Computed values

Calculations on Ba2BC2 [I4/mmm] with PBE yield a net magnetic moment μ of 0.0 μB/atom.

Calculations on hexagonal YHSe [#187] with r2SCAN+rVV10 yield a ρ<sub>calc</sub> of 5.66 g/cm³ and a formation energy ΔE<sub>cp</sub> relative to the most competing phases of -144 meV per atom.

Calculations on cubic lithium hexafluorotantalate [#225] with HSE06 yield a formation energy per atom of -3.4 eV atom⁻¹.

With r²SCAN, we obtain for tetragonal Pa<sub>2</sub>O [#141] a net magnetic moment μ of 0.0 μB/atom.

With r2SCAN+U, we obtain for monoclinic SrCoTe<sub>2</sub>O<sub>6</sub> [#14] a ρ<sub>calc</sub> of 5.69 g/cm³.

Calculations on orthorhombic Bi<sub>4</sub>Ti<sub>3</sub>Pr [#69] with r²SCAN yield a mean atomic volume of 24 Å³/atom.

With r2SCAN+rVV10, we obtain for hexagonal RhBa<sub>3</sub>Na [#194] a formation energy per atom of -0.2 eV atom⁻¹.

With r²SCAN, we obtain for cubic GaPd<sub>2</sub>Sc [#225] a ρ<sub>calc</sub> of 8.55 g/cm³, a formation energy ΔE<sub>cp</sub> relative to the most competing phases of -12 meV per atom, a cohesive energy of the solid of 4.65 eV atom⁻¹ and a total DOS at the Fermi energy of 0.47 per eV per atom.